crystal; symmetry; theory; result
Mg2Ag14Te9; #2; r2SCAN with spin–orbit coupling; "valence spin splitting 0.00 meV; valence spin splitting coefficient α 0.00 eV Å; conduction spin splitting 0.00 meV; conduction spin splitting coefficient α 0.00 eV Å"
C10H18N4O2; #18; r2SCAN with spin–orbit coupling; "valence spin splitting 0.00 meV; conduction spin splitting 1 meV"
NaAsF4; #14; r2SCAN with spin–orbit coupling; "valence spin splitting 0.00 meV; valence spin splitting coefficient α 0.00 eV Å; conduction spin splitting 0.00 meV; conduction spin splitting coefficient α 0.00 eV Å"
C8HN4O2Rb; #14; r2SCAN with spin–orbit coupling; "valence spin splitting 0.00 meV; valence spin splitting coefficient α 0.00 eV Å; conduction spin splitting 0.00 meV; conduction spin splitting coefficient α 0.00 eV Å"
CsTlS2O8; #148; r2SCAN with spin–orbit coupling; "valence spin splitting 0.00 meV; valence spin splitting coefficient α 0.00 eV Å; conduction spin splitting 0.00 meV; conduction spin splitting coefficient α 0.00 eV Å"
lithium scandium diphosphate (LiScP2O7); #4; r2SCAN with spin–orbit coupling; "valence spin splitting 7 meV; conduction spin splitting 0.00 meV"
InLaOSe2; #129; r2SCAN with spin–orbit coupling; "valence spin splitting 0.00 meV; valence spin splitting coefficient α 0.00 eV Å; conduction spin splitting 0.00 meV; conduction spin splitting coefficient α 0.00 eV Å"
ordered Cs0.375Rb0.5Na0.125Br; #166; r2SCAN with spin–orbit coupling; "valence spin splitting 0.00 meV; valence spin splitting coefficient α 0.00 eV Å; conduction spin splitting 0.00 meV; conduction spin splitting coefficient α 0.00 eV Å"